PBEsol on HSE06 geometries predicts that an oxygen divacancy (V$_\text{O}$–V$_\text{O}$) in alpha-alumina (charge +1, spin 1/2, about Ci symmetry, nucleus: Al with 4 O at 1.85 to 1.97 Å, 3.27 Å from the atom with the most spin, mean of 2 alike) has a ²⁷Al quadrupolar coupling constant of 8.13 MHz and a ∫(ρ↑ − ρ↓) dV over the atom's Voronoi cell of 0.114 electrons.
PBEsol on HSE06 geometries predicts that a carbon-on-nitrogen substitution (C$_\text{N}$) in wurtzite aluminum nitride in P6$_{3}$mc (charge 0, spin 1/2, about Cs symmetry, nucleus: Al with 4 N at 1.89 to 1.92 Å, 4.79 Å from the atom with the most spin) has a ²⁷Al quadrupolar coupling constant of 2.97 MHz and a ∫(ρ↑ − ρ↓) dV over the atom's Voronoi cell of 0.006 electrons.